{"formula": "amorphous In-Zn oxide (In:Zn = 5:1)", "case": "H atom (neighbours In at 1.83 Å (which has 4 O), In at 2.31 Å (5 O); nearest O at 2.67 and 2.77 Å) at an O vacancy holding one H (charge +1; as H on metal; the missing O was bonded to 3 In and 1 Zn; nearest metals In at 2.0 Å, Zn at 2.5 Å, In at 2.6 Å, In at 2.8 Å and In at 3.0 Å)", "xc": "LAK on r2SCAN geometries", "remark": "such values missed their lab check, which had only other elements; a learned potential made the glass", "nuclear quadrupole coupling constant C_Q of ²H [MHz]": 0.041, "electric field gradient asymmetry parameter": 0.49}
{"formula": "clean (110) surface of RuAl", "case": "surface Ru atom (bonded to 6 Al and 4 Ru, and to Cl of the adsorbate; 0.1 Å above the adsorbate-free surface's top heavy atom; one of 2 alike) beside intact adsorbed SiMeCl3, adsorbate coverage of 1.00 per nm²", "xc": "RPBE ΔSCF on r2SCAN+rVV10 geometries", "remark": "its lab check passed, but had no case like this; its calibration, in a metal, may not carry over; at best metastable, as a reacted form is lower", "Ru 3d5/2 binding energy (referenced to the Fermi level, calibrated to one measured line) [eV]": 278.69}
{"formula": "melt-quenched amorphous InGaZnO4 (quench rate 270 K/ps)", "case": "Zn atom (bonded to 4 O and 1 H; to 4 O without the defect; 2.10 Å from the defect) at interstitial H (charge -1; as H on metal; nearest metals Zn at 1.7 Å, In at 2.0 Å, Zn at 2.1 Å, Ga at 2.7 Å and Ga at 3.4 Å)", "xc": "r2SCAN", "remark": "such values missed their lab check; a learned potential made the glass; usually not the lowest form at this charge", "⁶⁷Zn quadrupole coupling C_Q (eQV_zz/h) [MHz]": -23.2, "electric field gradient asymmetry parameter": 0.59}
{"formula": "amorphous indium gallium zinc oxide with an atomic ratio of In:Ga:Zn = 5:1:6", "case": "In atom (bonded to 4 O and 1 H; to 5 O without the defect; 1.87 Å from the defect) at an O vacancy holding one H (charge +1; as H on metal; the missing O was bonded to 1 In, 1 Ga and 2 Zn; nearest metals Ga at 1.8 Å, Zn at 2.0 Å, In at 2.1 Å, Zn at 2.7 Å and Zn at 3.0 Å)", "xc": "LAK on r2SCAN geometries", "remark": "such values missed their lab check, which had only other elements; a learned potential made the glass", "nuclear quadrupole interaction constant C_Q(¹¹⁵In) [MHz]": -172}